Simulation summary

[r²SCAN ΔSCF on r²SCAN+rVV10 geometries] hydroxylated (0001) surface of hexagonal La2O3 with 10.0 OH groups per nm², surface O atom (bonded to 3 La, and to Si of the adsorbate; 0.1 Å below the adsorbate-free surface's top heavy atom) beside reacted SiMe3Cl (split into C3H9Si (on O) and Cl (on La)), surface coverage 0.83 nm⁻² (remark: its lab check passed, but had no case like this; one of several forms of this termination; the surface is metastable, as it has a lower form; other products may be lower; a little less sure, as it converged slowly): O 1s core ionization energy (relative to the vacuum level of the surface with no adsorbate, calibrated using one experimental peak) = 533.77 eV
[r2SCAN] amorphous indium-gallium oxide (1:1 In:Ga), O atom (bonded to 4 In; 2.73 Å from the defect) at an O vacancy with one H 2.5 Å away (charge -1; as H on metal; the missing O was bonded to 3 In; the metals nearest to the vacant site are In at 1.6 Å, In at 1.9 Å, In at 2.2 Å, Ga at 3.2 Å and In at 3.5 Å) (remark: such values missed their lab check; a learned potential made the glass; metals trap two of the electrons, and in HSE06 such forms are almost never as stable as charge +1): ¹⁷O NMR quadrupolar coupling parameter C_Q = -2.86 MHz, quadrupolar asymmetry parameter ηQ = 0.48
[r2SCAN] lithium tantalate [R3c], LiNbO3 structure, (0001) biaxial tension, equal in-plane strains, zero out-of-plane normal stress (remark: not checked against measurements; the structure may change to another form before the highest stress; the functionals may not fail in the same way; in r2SCAN an instability sets in before the peak): theoretical strength σth under biaxial loading (first maximum of true stress vs. strain) = 26.8 GPa, biaxial ε_eng at σ_peak = 22 %, σ_ideal/M_biaxial = 0.106
[HISS] As vacancy near the Al2O3/In0.5Ga0.5As(001) interface with As termination, 1.1 Å into the In0.5Ga0.5As from interface 1, the upper As-terminated (001) face of In0.5Ga0.5As against Al2O3, at a site bonded to 1 Al + 1 Ga + 1 In, Fermi level at the VBM of In0.5Ga0.5As, against grey As (remark: one site in one model; not converged with the cell's size; not checked against measurements): E_f (q = +3) = -0.05 eV, E_f (q = +2) = 0.61 eV, E_f (q = +1) = 0.72 eV
[rev-vdW-DF2] reaction CoO(EtCp)* → Co(EtCp)* + O* on Co(0001): length of the breaking Co-O bond in the transition state = 2.47 angstrom, modulus of the imaginary harmonic frequency of the transition structure on a rigid slab = 129 1/cm, Bader charge on the adsorbate in the transition state (net) = -0.68 e, zero-point energy contribution to the forward activation barrier = -0.04 eV
[RPBE on rescaled r²SCAN geometries] Cu [Fm-3m], Ge-O pair (Ge on Cu's site and interstitial O), 108-site supercell (remark: not checked against measurements; may not be converged with the k-mesh): binding energy Eb in the most energetically favorable arrangement identified (positive values indicate attraction) = 0.017 eV
[HSE06] 4H-silicon carbide, pair made of carbon on the silicon site and a vanadium atom occupying a silicon lattice site, 4H polytype, charge -1, spin 1, on the quasi-cubic site of Si and the quasi-cubic site of Si, about C1 symmetry, nucleus: Si with 4 C at 1.88 to 1.92 Å, 3.03 Å from the atom with the most spin: integrated spin magnetization in the atom's Voronoi volume = 0.010 electrons, spin-up minus spin-down s occupation in the atom's PAW sphere = 0.003 electrons, p contribution to the site's PAW-sphere spin magnetisation = 0.004 electrons
[ωB97M-V//ωB97X-D3(BJ)] gas-phase reaction SiH2I2 + HN(CH3)2 → SiHI2N(CH3)2 + H2: κ_Eck at 100 °C for the highest-lying TS = 7.2, κ_Eck at 200 °C for the highest-lying TS = 2.9, κ_Eck at 300 °C for the highest-lying TS = 2, κ_Eck at 400 °C for the highest-lying TS = 1.6
[r²SCAN+rVV10] amorphous GaF3, ligand transfer F* + Si(CH3)4 → CH3* + SiF(CH3)3, which hands CH3 to a top Ga atom (originally bonded to 5 F), 1.39 nm² cell (remark: one site of one small amorphous model; the product has a lower form): ΔZPE of reaction (separated reactants → separated products) = 0.01 eV
[ωB97M-V//r²SCAN+rVV10] SiMe4 adsorbed on bare MgO(100), non-dissociative adsorption, θ = 0.71 nm⁻² (remark: not checked against measurements): E_slab+ads − E_slab − E_ads,free = -0.44 eV
[r2SCAN] AlP (F-43m) with O on 1.56% of the P sites (3.8×10²⁰ cm⁻³), periodic array of neutral dopants, at the undoped r2SCAN lattice, site symmetry 3m (remark: not checked against measurements): average O nearest-neighbor distance = 2.225 angstrom, d_min(O–NN) = 1.908 angstrom, longest O nearest-neighbor bond length = 3.177 angstrom, O offset from the regular lattice position = 0.66 angstrom, magnetic moment per dopant atom = 1 Bohr magnetons, mean bond distance between the atom to be replaced and its first neighbours in the perfect host crystal = 2.372 angstrom
[harmonic transition-state theory on RPBE//rev-vdW-DF2] elementary step CH3OH* → CH3O* + H* on O-covered Ru(0001) with 5.9 preadsorbed O atoms per nm², supercell area of 1.02 nm² (remark: any barrier to entering the layer is left out): log10 of the reactive uptake coefficient at 300 °C, excluding site blocking by the layer = -9.7